Simulation summary

r²SCAN, with HSE06's ε∞ gives SrV4O9 (P4/n) a highest optical phonon frequency for q → 0 including the nonanalytic term of 1083 cm^-1 and a largest principal refractive index of 1.88.
r²SCAN+rVV10 gives La3SrTe4 (Cmmm) a theoretical VBM–CBM gap of 0.00 eV.
Ziman's formula (on r²SCAN's electron-phonon coupling, with PBEsol's spin-orbit correction) gives HfTaN (P4/nmm) a phonon-limited TCR at 300 K (r2SCAN, including any SOC correction) of 0.392 % per K.
r²SCAN predicts that the In5CdTm2(201) surface (Pbam) has a workfunction of 4.01 eV.
r²SCAN+rVV10 gives Mo13Ti3 (Amm2) a width of the spectral range with hyperbolic behavior of 0.00 eV, a chroma of 2, a lightness L* of 82, an a* value of 1, a CIELAB b* of 2 and a minimum plasma energy over polarizations of 5.98 eV.
Boltzmann equation in r²SCAN+rVV10 predicts that Ag2InGaTe2Se2 (C2) has a coherence fraction κ_C/(κ_P + κ_C) at 300 K from r2SCAN BTE calculations of 19.36 %, a lattice thermal conductivity anisotropy κ_max/κ_min at 300 K (dispersion-corrected r2SCAN) of 1.4, a lattice thermal conductivity along the least conductive direction at 300 K (dispersion-corrected r2SCAN) of 0.48 W/(m·K), a r2SCAN+vdW average phonon linewidth-to-frequency ratio at 300 K of 6.5 % and an average lattice thermal conductivity at 300 K from the Boltzmann transport equation with r2SCAN of 0.57 W/(m·K).
r²SCAN gives Sc6S5 (C2/m) a ΔE_f of -1.93 eV atom⁻¹.
r²SCAN gives the ordered CdSnAs1.5P0.5(20-1) surface (C2) a surface energy σ of 0.61 J m⁻².
r²SCAN predicts that AlLa3Ge3 (Imm2) (remark: the magnetic order is undecided) has a net magnetization of 0.14 Bohr magnetons per atom.
Boltzmann equation in r²SCAN+rVV10 predicts that MgSnP2 (I-42d) has a coherence fraction κ_C/(κ_P + κ_C) at 300 K from r2SCAN BTE calculations of 0.71 %, a ratio of maximum to minimum directional lattice thermal conductivity at 300 K from the Boltzmann transport equation with the r2SCAN functional of 1.13, a κ_lat along the lowest-conductivity axis (T = 300 K, BTE, r²SCAN) of 17.92 W/(m·K), a r2SCAN+vdW average phonon linewidth-to-frequency ratio at 300 K of 0.8 % and an average lattice thermal conductivity at 300 K from the Boltzmann transport equation with r2SCAN of 18.70 W/(m·K).
HSE gives NiZnLa2O6 (R-3) a theoretical VBM–CBM gap of 2.15 eV.
r²SCAN+U gives LiMn2O9P2 (Pnma) a V/N of 11.4 Å³ per atom.
strained cells' stresses (r²SCAN+rVV10) predicts that MgGeP2 (I-42d) has an input longitudinal modulus for the AMSET calculation of 119 GPa.
r²SCAN predicts that Bi4InBa4 (P4_2/nmc) has a net magnetization of 0.00 Bohr magnetons per atom.
r²SCAN+rVV10 predicts that GeSb4S4 (P-3m1) has a shear modulus of 20 GPa and a modulus of elasticity of 50 GPa.
r²SCANh predicts that Rh2CaO4 (Pnma) has a theoretical VBM–CBM gap of 2.27 eV.
r²SCAN+DMFT at 600 K with a fixed double counting gives Zr2Co2In (P4/mbm) a visible light transmittance of a 10 nm metal film (DMFT) of 21 %, a band gap in the paramagnetic state (DMFT optics) of 0.0 eV, a DMFT optical spectral weight below 0.5 eV relative to band theory of 92 %, an α(5000 nm) from DMFT of 32.1 per μm, a 5000 nm optical reflectivity within DMFT of 86 % and a share of incident solar energy absorbed by a flat surface in DMFT of 40.6 %.
r²SCAN gives chromium(III) phosphide (Pnma) a bulk modulus B_0 of 86 GPa.
Boltzmann equation in r²SCAN+U, with Sb's mass set to 53 gives VMnSbO6 (Pbcn) (temperature: 300, mass of: Sb, mass: 53.0) (remark: without scattering by spins) an orientation-averaged phonon thermal conductivity at 300 K from the Boltzmann transport equation using r²SCAN+U and a modified mass for one element of 7.32 W/(m·K), a largest principal value of the r2SCAN+U BTE lattice thermal conductivity tensor at 300 K after mass substitution on one element of 10.34 W/(m·K), a r2SCAN+U BTE phonon thermal conductivity κ_ph in the direction of poorest heat conduction at 300 K, with one element's atomic mass changed of 4.51 W/(m·K), a lattice thermal conductivity anisotropy ratio κ_max/κ_min at 300 K (BTE, r2SCAN+U, one element's mass changed) of 2.29, an average isotopically pure lattice thermal conductivity at 300 K (BTE, r2SCAN+U, atomic mass of one element modified) of 7.35 W/(m·K) and a κ_lat(300 K) along the a axis from the BTE with r2SCAN+U force constants and mass substitution on one element of 7.11 W/(m·K).
r²SCAN gives melilite-type Be2Ho2SiO7 a shear modulus of 99 GPa and a modulus of elasticity of 251 GPa.
r²SCAN+rVV10 predicts that the Be2Ni3Si(10-12) surface (P-3m1) (spin-restricted) has a workfunction of 5.16 eV.
BSE on r²SCAN gives thorium(IV) oxide (Fm-3m) a linear dichroism in O K-edge XAS of 0.00 Mb and a Bethe-Salpeter exciton binding energy E_b of the first O 1s absorption peak of 1.1 eV.
HSE predicts that cubic spinel zinc thioindate has a theoretical VBM–CBM gap of 2.37 eV. In experiments on it, the band gap is 2.4 eV (spinel, 80 K, photoluminescence and resonant Raman).
r²SCAN predicts that Na4Ge2Te5 (P-1) has a maximum directional lattice thermal conductivity at 300 K from the Boltzmann transport equation with r2SCAN of 0.60 W/(m·K).